Formula; Symmetry; Case; Functional; Cell efficiency under the laser at 250 nm [%]; Open-circuit voltage under the laser at 250 nm [V]; Short-circuit current per watt under the laser at 250 nm [mA/W]; Fill factor under the laser at 250 nm [%]
Ba3ZnO4; Cmc21; light: 250, lifetime: 1, gap: HSE06, bands: semilocal; a photovoltaic cell's simulation (drift-diffusion, with HSE06's gap and AMSET on r2SCAN's bands); 59.0; 3.58; 200; 82